First-principles data

hydroxylated wurtzite ZnO(0001), with 5.6 bridging OH per nm², surface Zn atom (bonded to 4 O, and to O of the adsorbate; 1.2 Å below the adsorbate-free surface's top heavy atom; one of 2 alike) beside intact adsorbed hexafluoroacetylacetone (enol), coverage 0.92 per nm² by r2SCAN on r2SCAN+rVV10 geometries (remark: the slab has an unscreened polarization field; a bond of the surface opens) => Bader charge of Zn (ground state) 1.34 e, Bader charge of Zn (with the core hole, counting its charge) 1.92 e